Calculated properties

Crystal  System  Theory  r(C···H) of the scissile bond in the transition structure [Å]  Modulus of the imaginary harmonic frequency of the transition structure on a rigid slab [1/cm]  net adsorbate charge at the transition state from Bader analysis [e]  ZPE correction to the forward barrier [eV]
surface reaction CHC_ads → C2_ads + H_ads on Ru(0001) with 7.9 × 10¹⁴ cm⁻² of preadsorbed CO  simulation cell of 1.02 nm² in the surface plane  rev-vdW-DF2  1.46  994  -0.80  -0.18